Calculated properties

formula & symmetry & system & method & remark & substitution energy [eV] \\
\hline
Bi$_{2}$BaO$_{6}$ & P-31m & P substituting for O (P$_\text{O}$), substituted fraction x = 1/18 & DFT (PBEsol) & - & 1.7 \\
ordered CuAlS$_{1.5}$Se$_{0.5}$ & C2 & Zn substituting for Al (Zn$_\text{Al}$), substituted fraction x = 1/8 & vdW-DF-cx & doubtful: it includes the strain energy of another functional's geometry & 1.3 \\
Sr2CaCu2 & P4/mbm & Y substituting for Ca, 1 in 6 & r2SCAN+SOC & doubtful: it includes the strain energy of another functional's geometry & 0.3 \\
MnKCl$_{3}$ & I4/mcm & Br substituting for Cl (Br$_\text{Cl}$) (2-fold site), substituted fraction x = 1/24 & DFT (PBEsol) & - & 0.4 \\
PdPt$_{3}$CaB & P6/mmm & Cu substituting for Pd (Cu$_\text{Pd}$), substituted fraction x = 1/6 & r2SCAN meta-GGA & - & 0.1 \\
ilmenite NbLiO$_{3}$ & - & Si substituting for O (Si$_\text{O}$), substituted fraction x = 1/24 & rSCAN & doubtful: it includes the strain energy of another functional's geometry & 7.1 \\
BiCu$_{2}$YO$_{2}$Se$_{2}$ & P4mm & P substituting for Se (P$_\text{Se}$) (site 1 of 2), substituted fraction x = 1/8 & r2SCAN+D3(BJ) & - & 1.1 \\
cinnabar-type CdTe & P3$_{1}$21 & Au substituting for Cd (Au$_\text{Cd}$), substituted fraction x = 1/12 & DFT (PBEsol) & doubtful & 1.0 \\
Al$_{2}$CaSe$_{4}$ & Cccm & In substituting for Al (In$_\text{Al}$), substituted fraction x = 1/12 & MS0 & doubtful: it includes the strain energy of another functional's geometry & 1.3 \\
MgY3Zn4 & R-3m & Mn substituting for Mg, 1 in 4 & r2SCAN+rVV10 & doubtful: it includes the strain energy of another functional's geometry & 0.5 \\
AlPdSrBa & R3m & In substituting for Al (In$_\text{Al}$), substituted fraction x = 1/7 & r2SCAN+rVV10 & - & -0.2 \\
AlPt$_{3}$ & P4/mbm & Ca substituting for Pt (Ca$_\text{Pt}$) (site 3 of 3), substituted fraction x = 1/24 & DFT (PBEsol) & doubtful: a label or description may not fit the structure that was computed & 0.0 \\
CuRb$_{4}$Si$_{2}$O$_{7}$ & P-1 & S substituting for O (S$_\text{O}$) (site 3 of 4), substituted fraction x = 1/14 & r2SCAN meta-GGA & - & 2.5 \\
MoTaS$_{3}$Se & R3m & As substituting for Se (As$_\text{Se}$), substituted fraction x = 1/4 & rVV10 & - & 1.4 \\
InPt$_{9}$Ti$_{2}$ & P4/mmm & vanadium substituting for Ti, substituted fraction x = 1/4 & r2SCAN meta-GGA & - & 1.8 \\
AlCr$_{6}$P & Pm-3 & Cl substituting for P (Cl$_\text{P}$), substituted fraction x = 1/4 & MS-PBEl & - & 5.5 \\
CdGeP$_{2}$ chalcopyrite & - & Na substituting for Cd (Na$_\text{Cd}$), substituted fraction x = 1/10 & PET-OMat-S (machine-learned potential) & - & 0.4 \\
BeK$_{4}$As$_{2}$ & R-3m & Te substituting for As (Te$_\text{As}$), substituted fraction x = 1/8 & optPBE-vdW & doubtful: it includes the strain energy of another functional's geometry & 0.0 \\
InSiTe$_{3}$ & P-31m & Fe substituting for In (Fe$_\text{In}$), substituted fraction x = 1/6 & MACE-MPA-0 (machine-learned potential) & doubtful: it includes the strain energy of another functional's geometry & 1.3 \\
NaCl-type ScSe & - & Bi substituting for Sc (Bi$_\text{Sc}$), substituted fraction x = 1/16 & r2SCAN-L & doubtful: it includes the strain energy of another functional's geometry & 5.3 \\
Ti$_{3}$LaBa$_{2}$O$_{9}$ & P2/m & Hf substituting for Ti (Hf$_\text{Ti}$) (site 2 of 2), substituted fraction x = 1/6 & HSE06 hybrid DFT & - & -0.4 \\
Zn$_{4}$Mg$_{4}$Ba$_{3}$ & I-42m & La substituting for Ba (La$_\text{Ba}$), substituted fraction x = 1/9 & r2SCAN meta-GGA & - & -0.1 \\
Al$_{3}$Cu$_{2}$ & P-3m1 & Ta substituting for Al (Ta$_\text{Al}$) (6-fold site), substituted fraction x = 1/27 & optB86b-vdW & doubtful: it includes the strain energy of another functional's geometry & 1.9 \\
Ta$_{3}$B$_{2}$ & P4/mbm & Fe substituting for Ta (Fe$_\text{Ta}$) (12-fold site), substituted fraction x = 1/18 & HSE06 hybrid DFT & - & 0.8 \\